Calculations on the reaction HfCp2Me2 → C12H15Hf* + H* (by C-H scission; HfCp2Me2 = bis(cyclopentadienyl)dimethylhafnium) at a full inhibitor layer of acetylacetone (enol) (bound by Hacac → C5H7O2* + ½ H2; 2.5 per nm²), less one molecule per cell, on pristine Ru(0001) (1.57 nm² periodic slab, gas held at 10 Pa) with transition-state theory on r2SCAN+rVV10 (remark: not checked against measurements; assumes that the H is carried off; with estimated vibrations) yield a log₁₀ of the net reaction rate per surface site (s⁻¹) at 150 °C, side reactions ignored of 3.9, a log₁₀ of the net reaction rate per surface site (s⁻¹) at 250 °C, side reactions ignored of 2.9 and a log₁₀ of the net reaction rate per surface site (s⁻¹) at 350 °C, side reactions ignored of 1.9. Calculations on the reaction C2F3O* → CF3* + CO* at a full inhibitor layer of CF3COOH (bound by CF3COOH → C2OF3* + O* + ½ H2; 3.9 per nm²) on pristine Mo(110) (1.54 nm² of surface per supercell) with transition-state theory on rev-vdW-DF2//r2SCAN+rVV10 (remark: r2SCAN+rVV10 missed its lab check on layers' densities and losses; faster ways of decomposing weren't searched; the product can fall back, so it assumes a further step that takes 1 s; the products may lie far above their lowest places; with estimated vibrations) yield a log₁₀ of the net reaction rate per surface site (s⁻¹) at 150 °C, side reactions ignored of -15.9. Calculations on the reaction O-H* + Hf(NMe2)4 → O-Hf(NMe2)3* + HNMe2 (Hf(NMe2)4 = tetrakis(dimethylamido)hafnium) at a full inhibitor layer of aniline (bound by aniline + OH* → C6H6N* + H2O; 3.3 per nm²), less one molecule per cell, on hydroxylated h-La2O3(0001) with 10.0 OH nm⁻² (1.20 nm² periodic slab, gas held at 10 Pa) with transition-state theory on rev-vdW-DF2//r2SCAN+rVV10 (remark: not checked against measurements; the slab has a lower form; the surface has many forms, and lower ones may exist; with estimated vibrations) yield a log₁₀ of the net reaction rate per surface site (s⁻¹) at 150 °C, side reactions ignored of -12.0, a log₁₀ of the net reaction rate per surface site (s⁻¹) at 250 °C, side reactions ignored of -10.8 and a log₁₀ of the net reaction rate per surface site (s⁻¹) at 350 °C, side reactions ignored of -10.1. With transition-state theory on rev-vdW-DF2//r2SCAN+rVV10, we obtain for the reaction [C4H9S]* + Ru(EtCp)2 → EtCp* + [C4H9S]Ru(EtCp) (Ru(EtCp)2 = bis(ethylcyclopentadienyl)ruthenium) at a full inhibitor layer of butanethiol (bound by BuSH → C4H9S* + ½ H2; 5.3 per nm²) on O-precovered W(110) (θ = 0.5 ML, threefold hollows, 2×1 structure) (1.70 nm² periodic slab, gas held at 10 Pa) (remark: not checked against measurements; an inhibitor lifts off the surface, over an unknown barrier; from a constrained structure, not a true saddle; the final products' energy is unknown; with estimated vibrations) a log₁₀ of the net reaction rate per surface site (s⁻¹) at 150 °C, side reactions ignored of -72.7, a log₁₀ of the net reaction rate per surface site (s⁻¹) at 250 °C, side reactions ignored of -59.0 and a log₁₀ of the net reaction rate per surface site (s⁻¹) at 350 °C, side reactions ignored of -49.6. With transition-state theory on r2SCAN+rVV10, we obtain for the reaction RuCp2 → Ru(C5H5)* + C5H5* (RuCp2 = bis(cyclopentadienyl)ruthenium) on bare a-HfO2 (1.19 nm² periodic slab, gas held at 10 Pa) (remark: this method missed its lab check on sticking probabilities; an approximate top, which may be no true saddle; one patch of a glass that a learned potential made; the product can fall back, so it assumes a further step that takes 1 s) a log₁₀ of the net reaction rate per surface site (s⁻¹) at 150 °C, side reactions ignored of -7.7, a log₁₀ of the net reaction rate per surface site (s⁻¹) at 250 °C, side reactions ignored of -5.9, a log₁₀ of the net reaction rate per surface site (s⁻¹) at 350 °C, side reactions ignored of -6.8 and a log₁₀ of the net reaction rate per surface site (s⁻¹) at 450 °C, side reactions ignored of -7.7. With transition-state theory on optB88-vdW//r2SCAN+rVV10, we obtain for the reaction Si-H* + RuO4 → Si-(RuO4·H)* on Si0.5Ge0.5(100)-(2×1), with one H on each dimer atom (1.22 nm² cell, gas at 10 Pa) (remark: r2SCAN+rVV10 missed its lab check on sticking probabilities; a lower, reacted state exists; one random arrangement of the alloy) a log₁₀ of the net reaction rate per surface site (s⁻¹) at 150 °C, side reactions ignored of 4.3, a log₁₀ of the net reaction rate per surface site (s⁻¹) at 250 °C, side reactions ignored of 4.2, a log₁₀ of the net reaction rate per surface site (s⁻¹) at 350 °C, side reactions ignored of 4.1 and a log₁₀ of the net reaction rate per surface site (s⁻¹) at 450 °C, side reactions ignored of 3.9. With transition-state theory on HSE06-D3(BJ)//r2SCAN+rVV10, we obtain for the reaction Ru(cymene)(chd) → C16H21Ru* + H* (by C-H scission, and then H2O leaves to the gas, taking the surface's OH with it; Ru(cymene)(chd) = (1,3-cyclohexadiene)(p-cymene)ruthenium) on Cu2O(100) with bridging OH at an areal density of 5.6/nm², standing in for copper's native oxide (1.43 nm² periodic slab, gas held at 10 Pa) (remark: r2SCAN+rVV10 missed its lab check on sticking probabilities; a lower path may exist; an upper limit; crowded by its periodic images) a log₁₀ of the net reaction rate per surface site (s⁻¹) at 150 °C, side reactions ignored of -6.3, a log₁₀ of the net reaction rate per surface site (s⁻¹) at 250 °C, side reactions ignored of -4.0, a log₁₀ of the net reaction rate per surface site (s⁻¹) at 350 °C, side reactions ignored of -3.6 and a log₁₀ of the net reaction rate per surface site (s⁻¹) at 450 °C, side reactions ignored of -3.4. Calculations on the reaction O-H* + Ru(EtCp)2 → O-Ru(EtCp)* + EtCpH (Ru(EtCp)2 = bis(ethylcyclopentadienyl)ruthenium) at a full inhibitor layer of butanethiol (bound by BuSH + OH* → C4H9S* + H2O; 5.5 per nm²), less one molecule per cell, on hydroxylated wurtzite ZnO(0001) (5.6 bridging OH/nm²) (1.44 nm² periodic slab, gas held at 10 Pa) with transition-state theory on HSE06-D3(BJ)//r2SCAN+rVV10 (remark: not checked against measurements; from a constrained structure, not a true saddle; the final products' energy is unknown; the polar slab has an unscreened field; with estimated vibrations) yield a log₁₀ of the net reaction rate per surface site (s⁻¹) at 150 °C, side reactions ignored of -52.0, a log₁₀ of the net reaction rate per surface site (s⁻¹) at 250 °C, side reactions ignored of -42.3 and a log₁₀ of the net reaction rate per surface site (s⁻¹) at 350 °C, side reactions ignored of -35.7. Calculations on the reaction Ru(cymene)(chd·H)* + H2 → RuH(cymene)* + chd·H2 on hydroxylated monoclinic ZrO2(-111), with 4.5 bridging OH per nm², carrying the product of O-H* + Ru(cymene)(chd) → O-Ru(cymene)(chd·H)* (1.33 nm² periodic slab, gas held at 10 Pa) with transition-state theory on HSE06-D3(BJ)//r2SCAN+rVV10 (remark: not checked against measurements; a lower path may exist) yield a log₁₀ of the net reaction rate per surface site (s⁻¹) at 150 °C, side reactions ignored of -8.6, a log₁₀ of the net reaction rate per surface site (s⁻¹) at 250 °C, side reactions ignored of -5.5, a log₁₀ of the net reaction rate per surface site (s⁻¹) at 350 °C, side reactions ignored of -3.4 and a log₁₀ of the net reaction rate per surface site (s⁻¹) at 450 °C, side reactions ignored of -2.1. With transition-state theory on HSE06-D3(BJ)//r2SCAN+rVV10, we obtain for the reaction MoCl5 → MoCl4* + Cl* at a full inhibitor layer of 1,2-ethanedithiol (bound by ethanedithiol + OH* → C2H5S2* + H2O; 2.7 per nm²) on OH-terminated amorphous Al2O3 (7.2 OH nm⁻²) (1.11 nm² periodic slab, gas held at 10 Pa) (remark: not checked against measurements; from a constrained structure, not a true saddle; its electronic state is in doubt; one patch of a glass that a learned potential made; the product can fall back, so it assumes a further step that takes 1 s; the slab has a lower form; with estimated vibrations) a log₁₀ of the net reaction rate per surface site (s⁻¹) at 250 °C, side reactions ignored of -10.3, a log₁₀ of the net reaction rate per surface site (s⁻¹) at 400 °C, side reactions ignored of -11.0 and a log₁₀ of the net reaction rate per surface site (s⁻¹) at 550 °C, side reactions ignored of -11.5. Calculations on the reaction Hf(NMe2)4 → C8H23HfN4* + H* (by C-H scission; Hf(NMe2)4 = tetrakis(dimethylamido)hafnium) at a full inhibitor layer of aniline (bound by aniline → C6H6N* + ½ H2; 3.9 per nm²), less one molecule per cell, on pristine Cu(100) (1.01 nm² periodic slab, gas held at 10 Pa) with transition-state theory on rev-vdW-DF2//r2SCAN+rVV10 (remark: not checked against measurements; a product has no bond to the surface, and might desorb; assumes that the H is carried off; from a constrained structure, not a true saddle; the inhibitors move aside, over an unknown barrier; with estimated vibrations) yield a log₁₀ of the net reaction rate per surface site (s⁻¹) at 150 °C, side reactions ignored of -10.8, a log₁₀ of the net reaction rate per surface site (s⁻¹) at 250 °C, side reactions ignored of -9.8 and a log₁₀ of the net reaction rate per surface site (s⁻¹) at 350 °C, side reactions ignored of -9.0. Calculations on the reaction [C2H3O2]* + RuCpEt(CO)2 → [C2H3O2]Ru(C5H5)Et(CO)* + CO (RuCpEt(CO)2 = dicarbonyl(cyclopentadienyl)(ethyl)ruthenium) at a full inhibitor layer of acetic acid (bound by AcOH → C2H3O2* + ½ H2; 5.6 per nm²), less one molecule per cell, on clean TiN(100) (1.78 nm² periodic slab, gas held at 10 Pa) with transition-state theory on optB88-vdW//r2SCAN+rVV10 (remark: not checked against measurements; from a constrained structure, not a true saddle; the final products' energy is unknown; with estimated vibrations) yield a log₁₀ of the net reaction rate per surface site (s⁻¹) at 150 °C, side reactions ignored of -29.2, a log₁₀ of the net reaction rate per surface site (s⁻¹) at 250 °C, side reactions ignored of -23.0 and a log₁₀ of the net reaction rate per surface site (s⁻¹) at 350 °C, side reactions ignored of -19.6. With transition-state theory on HSE06-D3(BJ)//r2SCAN+rVV10, we obtain for the reaction C4H11O3Si* + H2 → Si(nBu)(OH)3 + H* at a full inhibitor layer of butyltrihydroxysilane (bound by Si(nBu)(OH)3 + NH2* → SiC4H11O3* + NH3; 3.4 per nm²) on amorphous Si3N4 with surface densities of 4.3 NH2 and 4.3 NH per nm² (1.16 nm² periodic slab, gas held at 10 Pa) (remark: r2SCAN+rVV10 missed its lab check on layers' densities and losses; its edge-sharing tetrahedra may be unusually reactive; one patch of a glass that a learned potential made; the slab has a lower form) a log₁₀ of the net reaction rate per surface site (s⁻¹) at 150 °C, side reactions ignored of -31.7, a log₁₀ of the net reaction rate per surface site (s⁻¹) at 250 °C, side reactions ignored of -25.2, a log₁₀ of the net reaction rate per surface site (s⁻¹) at 350 °C, side reactions ignored of -20.8 and a log₁₀ of the net reaction rate per surface site (s⁻¹) at 450 °C, side reactions ignored of -17.6. With transition-state theory on optB88-vdW//r2SCAN+rVV10, we obtain for the reaction C5H14NSi* → CH2* + C4H12NSi* at a full inhibitor layer of (dimethylamino)trimethylsilane (bound by SiMe3(NMe2) → SiC5H14N* + ½ H2; 1.8 per nm²) on pristine Pt(111) (1.67 nm² of surface per supercell) (remark: r2SCAN+rVV10 missed its lab check on layers' densities and losses; faster ways of decomposing weren't searched; the product can fall back, so it assumes a further step that takes 1 s; the products may lie far above their lowest places; with estimated vibrations) a log₁₀ of the net reaction rate per surface site (s⁻¹) at 150 °C, side reactions ignored of -1.1, a log₁₀ of the net reaction rate per surface site (s⁻¹) at 250 °C, side reactions ignored of -1.0, a log₁₀ of the net reaction rate per surface site (s⁻¹) at 350 °C, side reactions ignored of -0.9 and a log₁₀ of the net reaction rate per surface site (s⁻¹) at 450 °C, side reactions ignored of -0.9. Calculations on the reaction Mo(PhEt)2 → Mo(PhEt)* + PhEt (Mo(PhEt)2 = bis(ethylbenzene)molybdenum) on amorphous WO3 with 4.1 OH/nm² (model of the native oxide on W) (1.46 nm² periodic slab, gas held at 10 Pa) with transition-state theory on r2SCAN+rVV10 (remark: this method missed its lab check on sticking probabilities; a lower path may exist; an electron probably moves on adsorption; an upper limit; from a constrained structure, not a true saddle; its electronic state is in doubt; one patch of a glass that a learned potential made; the adsorbed molecule is an ion; with estimated vibrations) yield a log₁₀ of the net reaction rate per surface site (s⁻¹) at 150 °C, side reactions ignored of -2.2, a log₁₀ of the net reaction rate per surface site (s⁻¹) at 250 °C, side reactions ignored of 0.3, a log₁₀ of the net reaction rate per surface site (s⁻¹) at 350 °C, side reactions ignored of 0.8 and a log₁₀ of the net reaction rate per surface site (s⁻¹) at 450 °C, side reactions ignored of 0.3. Calculations on the reaction Ru(EtCp)2 → C14H17Ru* + H* (by C-H scission; Ru(EtCp)2 = bis(ethylcyclopentadienyl)ruthenium) on Co(0001), with a full layer of H in fcc hollows (0.84 nm² cell, gas at 10 Pa) with transition-state theory on rev-vdW-DF2//r2SCAN+rVV10 (remark: this method missed its lab check on sticking probabilities; another reaction may be faster; assumes that the H is carried off; crowded by its periodic images) yield a log₁₀ of the net reaction rate per surface site (s⁻¹) at 150 °C, side reactions ignored of -13.7, a log₁₀ of the net reaction rate per surface site (s⁻¹) at 250 °C, side reactions ignored of -11.2, a log₁₀ of the net reaction rate per surface site (s⁻¹) at 350 °C, side reactions ignored of -9.5 and a log₁₀ of the net reaction rate per surface site (s⁻¹) at 450 °C, side reactions ignored of -8.3. Calculations on the reaction [C4H9S]* + HfCl4 → Cl* + [C4H9S]HfCl3 at a full inhibitor layer of butanethiol (bound by BuSH → C4H9S* + ½ H2; 7.0 per nm²) on bare Rh(111) (0.99 nm² cell, gas at 10 Pa) with transition-state theory on r2SCAN+rVV10 (remark: not checked against measurements; an inhibitor lifts off the surface, over an unknown barrier; from a constrained structure, not a true saddle; r2SCAN+rVV10's magnetism here may be an artefact; the final products' energy is unknown; with estimated vibrations) yield a log₁₀ of the net reaction rate per surface site (s⁻¹) at 150 °C, side reactions ignored of -41.6, a log₁₀ of the net reaction rate per surface site (s⁻¹) at 250 °C, side reactions ignored of -33.8 and a log₁₀ of the net reaction rate per surface site (s⁻¹) at 350 °C, side reactions ignored of -28.4. Calculations on the reaction Ru(tmm)(CO)3 → Ru(tmm)(CO)2* + CO* (Ru(tmm)(CO)3 = tricarbonyl(trimethylenemethane)ruthenium) at a full inhibitor layer of (dimethylamino)trimethylsilane (bound by SiMe3(NMe2) → SiC4H12N* + CH3*; 1.1 per nm²) on bare W-terminated (0001) surface of WC (0.88 nm² periodic slab, gas held at 10 Pa) with transition-state theory on r2SCAN+rVV10 (remark: not checked against measurements; the product can fall back, so it assumes a further step that takes 1 s; with estimated vibrations) yield a log₁₀ of the net reaction rate per surface site (s⁻¹) at 150 °C, side reactions ignored of 3.0, a log₁₀ of the net reaction rate per surface site (s⁻¹) at 250 °C, side reactions ignored of 2.5 and a log₁₀ of the net reaction rate per surface site (s⁻¹) at 350 °C, side reactions ignored of 2.2. With transition-state theory on optB88-vdW//r2SCAN+rVV10, we obtain for the reaction AlHMe2 → AlC2H6* + H* (AlHMe2 = hydridodimethylaluminium) at a full inhibitor layer of (dimethylamino)trimethylsilane (bound by SiMe3(NMe2) + H* → SiC3H9* + C2H7N; 2.8 per nm²), less one molecule per cell, on amorphous SiO2 with 4.1 OH per nm² (1.45 nm² cell, gas at 10 Pa) (remark: not checked against measurements; one patch of a glass that a learned potential made; the product can fall back, so it assumes a further step that takes 1 s; the slab has a lower form; with estimated vibrations) a log₁₀ of the net reaction rate per surface site (s⁻¹) at 150 °C, side reactions ignored of 1.5, a log₁₀ of the net reaction rate per surface site (s⁻¹) at 250 °C, side reactions ignored of -1.0 and a log₁₀ of the net reaction rate per surface site (s⁻¹) at 350 °C, side reactions ignored of -3.2. Calculations on the reaction Si-H* + Ru(PhEt)(Et-chd) → Si-Ru(PhEt)(Et-chd·H)* (Ru(PhEt)(Et-chd) = (1-ethyl-1,4-cyclohexadiene)(ethylbenzene)ruthenium) on 4H-SiC(0001), with one H on each top Si atom (0.98 nm² cell, gas at 10 Pa) with transition-state theory on r2SCAN+rVV10 (remark: this method missed its lab check on sticking probabilities; a lower path may exist; crowded by its periodic images; its electronic state is in doubt; on the hexagonally stacked one of this polytype's two terraces; the path was followed in a higher electronic state; the product can fall back, so it assumes a further step that takes 1 s; the saddle may be that of another motion; with estimated vibrations) yield a log₁₀ of the net reaction rate per surface site (s⁻¹) at 150 °C, side reactions ignored of -28.5, a log₁₀ of the net reaction rate per surface site (s⁻¹) at 250 °C, side reactions ignored of -23.1, a log₁₀ of the net reaction rate per surface site (s⁻¹) at 350 °C, side reactions ignored of -19.4 and a log₁₀ of the net reaction rate per surface site (s⁻¹) at 450 °C, side reactions ignored of -17.3. Calculations on the reaction Mo(CO)2(NO)* + H2 → MoH(CO)2(NO)* + H* (with that H on an atom that held the fragment) on amorphous TiO2 with 4.1 OH per nm², carrying the product of O-H* + Mo(MeCp)(CO)2(NO) → O-Mo(CO)2(NO)* + MeCpH (1.46 nm² periodic slab, gas held at 10 Pa) with transition-state theory on r2SCAN+rVV10 (remark: not checked against measurements; one patch of a glass that a learned potential made; the product can fall back, so it assumes a further step that takes 1 s; with estimated vibrations) yield a log₁₀ of the net reaction rate per surface site (s⁻¹) at 150 °C, side reactions ignored of -7.9, a log₁₀ of the net reaction rate per surface site (s⁻¹) at 250 °C, side reactions ignored of -8.4, a log₁₀ of the net reaction rate per surface site (s⁻¹) at 350 °C, side reactions ignored of -8.8 and a log₁₀ of the net reaction rate per surface site (s⁻¹) at 450 °C, side reactions ignored of -9.0. With transition-state theory on r2SCAN+rVV10, we obtain for the reaction Ru(EtCp)(dmpd) → Ru(EtCp)* + dmpd* (Ru(EtCp)(dmpd) = (2,4-dimethylpentadienyl)(ethylcyclopentadienyl)ruthenium) on clean C54-TiSi2(001) (1.57 nm² periodic slab, gas held at 10 Pa) (remark: this method missed its lab check on sticking probabilities; a higher saddle may lie on the way; the adsorbed molecule has a nearly broken bond; the saddle may be that of another motion; the slab has a lower form) a log₁₀ of the net reaction rate per surface site (s⁻¹) at 150 °C, side reactions ignored of 4.2, a log₁₀ of the net reaction rate per surface site (s⁻¹) at 250 °C, side reactions ignored of 4.1, a log₁₀ of the net reaction rate per surface site (s⁻¹) at 350 °C, side reactions ignored of 4.0 and a log₁₀ of the net reaction rate per surface site (s⁻¹) at 450 °C, side reactions ignored of 3.8. With transition-state theory on r2SCAN+rVV10, we obtain for the reaction MoF5* + H2 → MoHF4* + HF on disordered RuO2 layer on Ru(0001), with 3.8 OH per nm² (a model of ruthenium's native oxide), carrying the product of O-H* + MoF6 → O-MoF5* + HF (1.57 nm² periodic slab, gas held at 10 Pa) (remark: not checked against measurements; one patch of a glass that a learned potential made; the precursor's own reaction is doubtful; the product isn't quite the equation's) a log₁₀ of the net reaction rate per surface site (s⁻¹) at 150 °C, side reactions ignored of -13.5, a log₁₀ of the net reaction rate per surface site (s⁻¹) at 250 °C, side reactions ignored of -10.5, a log₁₀ of the net reaction rate per surface site (s⁻¹) at 350 °C, side reactions ignored of -8.4 and a log₁₀ of the net reaction rate per surface site (s⁻¹) at 450 °C, side reactions ignored of -6.9. Calculations on the reaction O-H* + Ru(tmm)(CO)3 → O-Ru(CO)3(tmm·H)* (Ru(tmm)(CO)3 = tricarbonyl(trimethylenemethane)ruthenium) at a full inhibitor layer of ethanol (bound by EtOH + OH* → C2H5O* + H2O; 5.7 per nm²), less one molecule per cell, on wurtzite CoO(0001) with 5.7 bridging OH per nm² (a model of native cobalt oxide) (1.40 nm² periodic slab, gas held at 10 Pa) with transition-state theory on HSE06-D3(BJ)//r2SCAN+rVV10 (remark: not checked against measurements; a higher saddle may lie on the way; a product has no bond to the surface, and might desorb; a surface atom is drawn up, over an unknown barrier; from a constrained structure, not a true saddle; other bonds change too; the constraint may raise the top; the product can fall back, so it assumes a further step that takes 1 s; with estimated vibrations) yield a log₁₀ of the net reaction rate per surface site (s⁻¹) at 150 °C, side reactions ignored of -34.7, a log₁₀ of the net reaction rate per surface site (s⁻¹) at 250 °C, side reactions ignored of -28.2 and a log₁₀ of the net reaction rate per surface site (s⁻¹) at 350 °C, side reactions ignored of -23.9.